According to LAK on r2SCAN geometries, a Ga atom (neighbours O at 1.90, 1.95, 1.96, 2.00, 2.02 and 2.05 Å; nearest metal Ga at 2.78 Å; 4.7 Å from the defect) at an O vacancy holding one H (charge 0; as H on metal; the missing O was bonded to 3 Ga; nearest metals Ga at 1.6 Å, Ga at 1.8 Å, Ga at 2.3 Å, Ga at 3.4 Å and Ga at 3.5 Å) in amorphous Ga-Zn oxide (Ga:Zn = 5:1) (remark: not checked against measurements; a learned potential made the glass; the isotropic part lacks core polarization; this form is never the stable one in HSE06) has an a_iso for ⁶⁹Ga of 62.7 MHz, a ⁶⁹Ga hyperfine tensor eigenvalue closest to zero of 59.8 MHz, an intermediate-magnitude principal value of the ⁶⁹Ga hyperfine tensor of 59.9 MHz and a ⁶⁹Ga hyperfine tensor eigenvalue of greatest magnitude of 68.4 MHz.
According to LAK on r2SCAN geometries, a Ga atom (neighbours O at 1.82, 1.84 and 1.86 Å; nearest metal Zn at 3.13 Å; 1.84 Å from the defect) with the most spin in its sphere at an O vacancy (charge +1; the missing O was bonded to 1 Ga and 2 Zn; nearest metals Ga at 1.8 Å, Zn at 2.0 Å, Zn at 2.2 Å, Zn at 3.0 Å and Ga at 3.6 Å) in amorphous InGaZnO4 of low density (5.24 g/cm³) (remark: not checked against measurements; a learned potential made the glass; the isotropic part lacks core polarization; this form is never the stable one in HSE06) has an a_iso for ⁶⁹Ga of 1348 MHz, a ⁶⁹Ga hyperfine tensor eigenvalue closest to zero of 1287 MHz, an intermediate-magnitude principal value of the ⁶⁹Ga hyperfine tensor of 1291 MHz and a ⁶⁹Ga hyperfine tensor eigenvalue of greatest magnitude of 1466 MHz.
According to LAK on r2SCAN geometries, a Ga atom (neighbours O at 1.87, 1.88 and 1.89 Å; H at 1.56 Å; nearest metal Ga at 2.97 Å; 1.56 Å from the defect) at an O vacancy holding two H (charge +1; as two H on metals; the missing O was bonded to 1 In, 1 Ga and 2 Zn; nearest metals Ga at 1.7 Å, Zn at 1.9 Å, Zn at 2.3 Å, In at 2.8 Å and Zn at 3.5 Å) in non-crystalline In–Ga–Zn oxide with [In]:[Ga]:[Zn] = 1:3:2 (remark: a learned potential made the glass; the isotropic part lacks core polarization; this form is never the stable one in HSE06) has an a_iso for ⁶⁹Ga of 77.8 MHz, a ⁶⁹Ga hyperfine tensor eigenvalue closest to zero of 72.8 MHz, an intermediate-magnitude principal value of the ⁶⁹Ga hyperfine tensor of 74.0 MHz and a ⁶⁹Ga hyperfine tensor eigenvalue of greatest magnitude of 86.7 MHz.
According to LAK on r2SCAN geometries, a Ga atom (neighbours O at 1.81, 1.85, 1.89 and 1.90 Å; nearest metal Ga at 2.91 Å; 4.27 Å from the defect) at an O vacancy (charge +1; the missing O was bonded to 3 Ga; nearest metals Ga at 1.8 Å, Ga at 1.9 Å, Ga at 2.6 Å, Ga at 3.1 Å and Ga at 3.5 Å) in Ga2O3 with an amorphous structure (remark: not checked against measurements; a learned potential made the glass; the isotropic part lacks core polarization; this form is never the stable one in HSE06) has an a_iso for ⁶⁹Ga of 109 MHz, a ⁶⁹Ga hyperfine tensor eigenvalue closest to zero of 103 MHz, an intermediate-magnitude principal value of the ⁶⁹Ga hyperfine tensor of 104 MHz and a ⁶⁹Ga hyperfine tensor eigenvalue of greatest magnitude of 119 MHz.